{"formula": "polar orthorhombic (Pca21) Hf0.5Zr0.5O2 with Mo on 12.5% of the cation sites and compensating vacancies on 6.25% of the cation sites", "case": "stress-free, one quasi-random Zr14Hf12Mo4O64 cell, single domain, axis 1 the long one and 3 along the polarization as counted from fluorite", "xc": "r²SCAN+rVV10", "remark": "not checked against measurements; uncertain, as one strain is very soft", "piezoelectric strain coefficient d31 [pm/V]": -10.2, "piezoelectric strain coefficient d32 [pm/V]": -0.4, "piezoelectric strain coefficient d15 [pm/V]": -10.8, "piezoelectric strain coefficient d24 [pm/V]": 6.8}
{"formula": "polar orthorhombic (Pca21) HfO2 with Er on 18.8% of the cation sites and compensating vacancies on 4.69% of the O sites", "case": "stress-free, one quasi-random Hf26Er6O61 cell, single domain, axis 1 the long one and 3 along the polarization as counted from fluorite", "xc": "DFT-r2SCAN", "remark": "not checked against measurements; the polar phase is strongly distorted", "piezoelectric strain coefficient d31 [pm/V]": 1.4, "piezoelectric strain coefficient d32 [pm/V]": -0.7, "piezoelectric strain coefficient d15 [pm/V]": 4.4, "piezoelectric strain coefficient d24 [pm/V]": 9.6}
{"formula": "Ga- and Ta-codoped o-ZrO2 (Pca2₁), Ga at 12.5% and Ta at 12.5% of the cation sublattice", "case": "zero stress, single Zr24Ga4Ta4O64 SQS, single domain, axis 1 ∥ long axis, axis 3 ∥ P (fluorite reference)", "xc": "DFT (LDA)", "remark": "not checked against measurements; linear only in small strains", "piezoelectric strain coefficient d31 [pm/V]": -5.6, "piezoelectric strain coefficient d32 [pm/V]": -3.9, "piezoelectric strain coefficient d15 [pm/V]": -5.0, "piezoelectric strain coefficient d24 [pm/V]": 15.0}
{"formula": "polar orthorhombic (Pca21) HfO2 with Te on 12.5% of the cation sites", "case": "stress-free, one quasi-random Hf28Te4O64 cell, single domain, axis 1 the long one and 3 along the polarization as counted from fluorite", "xc": "r²SCAN+rVV10", "remark": "not checked against measurements", "piezoelectric strain coefficient d31 [pm/V]": -3.5, "piezoelectric strain coefficient d32 [pm/V]": -1.2, "piezoelectric strain coefficient d15 [pm/V]": -4.3, "piezoelectric strain coefficient d24 [pm/V]": 6.4}